Simulation summary

When the point defect In_Ga in luzonite-type Ga3AlAs4 (an ordered alloy) is calculated with r²SCAN, the QTAIM charge of the In atom with the defect in the 0 charge state is 0.83 e.